DFT results

Task: estimate the DFT-PBEsol result for a two-dimensional crystal of HfSeTe.
Answer: electron work function 4.82 eV

Q: What does DFT-r2SCAN give for a sheet of TiSnSe4?
A: The electron work function is 5.97 eV.